Calculated properties

Within r2SCAN+rVV10, orthorhombic Rb$_{3}$ScSb$_{2}$ [Ibam] is found to have an effective electron mass in the a direction of 0.63 mₑ, a m$_{e}$* along b of 0.98 mₑ and an electron mass parallel to the c-axis of 1.1 mₑ. cubic Ti$_{3}$CuAl$_{2}$N [Fd-3m] was studied in r2SCAN, where its unscreened Drude plasma frequency ħω_p equals 1.62 eV, its energy of the lowest-lying plasmon equals 16.35 eV, its solar absorptance α$_{s}$ (opaque) equals 46 %, its visible light transmittance of a 10 nm film equals 25 % and its interband ε$_{2}$ averaged over 800–2500 nm equals 35. Within r2SCAN, tetragonal TiV$_{2}$Sb [P4$_{2}$/mmc] is found to have a heat of formation of -0.31 eV atom⁻¹. cubic Ba$_{2}$ThIrO$_{6}$ [Fm-3m] was studied in HSE06, where its calculated min. direct gap equals 1.51 eV. tetragonal Ag$_{4}$MnTe$_{4}$ [I-42m] was studied in r2SCAN+rVV10, where its electron occupation of the 4d subshell per silver atom equals 9.8, its centre of gravity of the occupied Ag 4d states with respect to the Fermi energy equals -4.22 eV, its electron occupation of the 3d subshell per manganese atom equals 5.5, its centre of gravity of the occupied Mn 3d states with respect to the Fermi energy equals -3.14 eV, its electron occupation of the 5s subshell per tellurium atom equals 1.8 and its centre of gravity of the occupied Te 5s states with respect to the Fermi energy equals -11.24 eV. monoclinic C$_{14}$H$_{12}$N$_{2}$O$_{6}$Zn [C2/c] was studied in r2SCAN+rVV10, where its first-neighbor distance r(H–O) equals 0.98 Å, its first-neighbor distance r(H–C) equals 1.08 Å, its first-neighbor distance r(C–O) equals 1.25 Å, its first-neighbor distance r(N–N) equals 1.26 Å, its first-neighbor distance r(C–C) equals 1.38 Å and its first-neighbor distance r(Zn–O) equals 1.96 Å. trigonal Mg$_{3}$Zn$_{8}$In [P3m1] was studied in r2SCAN, where its average volume per atom equals 16.4 Å^3/atom. cubic SrLaFeTiO$_{6}$ [F-43m] was studied in r2SCAN+U shifted to the HSE06 gap, where its optical absorption edge at 10 μm⁻¹ (direct transitions only) equals 4.54 eV, its direct absorption coefficient at 589 nm equals 0.00 per μm and its theoretical maximum power conversion efficiency of a 0.5 μm thick solar cell from direct absorption equals 1.2 %. Within r2SCAN shifted to the HSE06 gap with spin–orbit coupling, trigonal Cs$_{3}$IBr$_{2}$ [P-3m1] is found to have a n$_{o}$(589 nm) of 1.68 and a c-axis refractive index at 589 nm of 1.69. Within r2SCAN, Sr2PdCu3Ge4 [P-4m2] (remark: metallic, and in good metals electrons carry most of the heat) is found to have a bulk modulus divided by modulus of rigidity of 2.27, a longitudinal acoustic velocity of 4.38 km/s, a transverse sound velocity of 2.31 km/s, a Debye-averaged speed of sound of 2.58 km/s, a T$_{D}$ of 289 K and a minimum lattice thermal conductivity κ$_{min}$ of 0.71 W/(m·K). Within r2SCAN, rhombohedral LiCa$_{2}$IO$_{6}$ [R-3] is found to have an average volume per atom of 11.6 Å^3/atom. Within r2SCAN, hexagonal HfAuGa [P-6m2] is found to have a bare plasma frequency ω$_{pl}$ of 2.47 eV, an rms electron group velocity at E$_{F}$ of 3.62 ×10⁵ m/s, a resistivity–mean free path product (ρλ) of 37.9 ×10⁻¹⁶ Ω m², a smallest principal plasma frequency of 2.09 eV, a Drude plasma energy (maximum over directions) of 2.64 eV and a ρλ product along the best axis of 35.6 ×10⁻¹⁶ Ω m².